Computed values

Task: estimate the r2SCAN result for an O atom (bonded to 1 In and 3 Ga; 3.57 Å from the defect) at interstitial H (charge -1; as H on metal; nearest metals In at 1.7 Å, Zn at 3.0 Å, Ga at 3.2 Å, Zn at 3.4 Å and Zn at 3.5 Å) in amorphous InGaZnO4 (cooled at 270 K/ps) (remark: not checked against measurements; a learned potential made the glass; usually not the lowest form at this charge; without the cell's charged background, about 0.2 eV higher per unit of positive charge; with the core hole its sign may differ).
Answer: O 1s binding energy shift without final-state effects, relative to the O average in the defect-free film 0.99 eV and defect-induced initial-state shift in the O 1s binding energy of the same atom 0.10 eV